DFT results

formula, symmetry, case, method, remark, result
low-density a-InGaZnO4 (ρ = 5.24 g/cm³), -, "O vacancy with one H 3.8 Å away (charge 0; as H on metal; the missing O was bonded to 1 In and 2 Zn; the metals nearest to the vacant site are Zn at 1.8 Å, In at 1.9 Å, Zn at 2.1 Å, Zn at 2.5 Å and Zn at 3.2 Å)", HSE06 on r2SCAN geometries, not checked against measurements; a learned potential made the glass; this form is never the stable one in HSE06, "standard deviation of the whole ESR pattern from In, Ga and H hyperfine splittings 108.3 mT; standard deviation of the whole ESR pattern from In, Ga and H hyperfine splittings (without the nucleus that adds most) 9.4 mT; participation ratio of the spin (as a share of a cell of about 170 atoms) 0.050"
cubic NbC, "Fm-3m, #225", C-site Pt, r²SCAN, not checked against measurements, solution energy (against bulk Pt and diamond) 3.21 eV
CH4 on a GaAs(100)-(2×2) surface terminated by As-S heterodimers, -, "non-dissociative adsorption, θ = 0.78 nm⁻²", r2SCAN+rVV10, not checked against measurements, adsorption energy (negative if bound) -0.20 eV
ZrHfO4, "Pc, #7", "complex of Hf-site Mg and Hf-site Si, polar orthorhombic phase, Hf and Zr in alternate (001) planes, charge -1, spin 1/2, about C1 symmetry, nucleus: O with 1 Hf at 2.04 Å, 1 Zr at 2.15 Å and 1 O at 2.34 Å, with the most spin", HSE06, this charge is never the stable one, net p spin on the atom (in its PAW sphere) 0.621 electrons
CHCHC* → CHC* + CH* on the Al/Cu-terminated θ-CuAl2(101) surface, -, -, rev-vdW-DF2, -, C-C distance in the transition state (breaking bond) 2.14 Å; magnitude of the transition state's imaginary frequency (rigid slab) 282 cm-1; net Bader charge on the adsorbate in the transition state -3.79 e; zero-point correction to the forward barrier -0.10 eV
interstitial H in amorphous In-Ge oxide (In:Ge = 5:1), -, "charge +1, as a hydroxyl whose O is bonded to In at 2.16 Å, In at 2.16 Å, In at 2.44 Å, with the next O 2.56 Å from H", r²SCAN, a learned potential made the glass; this method's wavenumbers just missed their lab check, harmonic O-H stretch wavenumber 3752 cm-1; O-H bond length 0.965 Å; Bader charge of H 0.58 e
interstitial H near the interface of amorphous Al2O3 on monolayer MoS2, -, "2.4 Å into the amorphous Al2O3 from interface 1, bonded to 1 O at charge +1, bonded to 1 H at charge -1", HSE06+D3(BJ), one site in one model; the defect moves or rebonds away from this site, "net spin moment (charge state -1) 0.00 μB; length of the H atom's shortest bond, to H (charge state -1) 0.747 Å; intrinsic atomic orbital (IAO) charge of the H atom (charge state -1) -0.01 e"
bare Co(0001), -, "N atom (bonded to 3 C, and to Co of the surface) of intact adsorbed NEt3, coverage 1.19 per nm²", r2SCAN ΔSCF on r2SCAN+rVV10 geometries, not checked against measurements, "initial-state part of the N 1s shift (relative to N bonded to 3 C in gaseous NEt3, after adding the adsorbate-free surface's work function) 2.80 eV"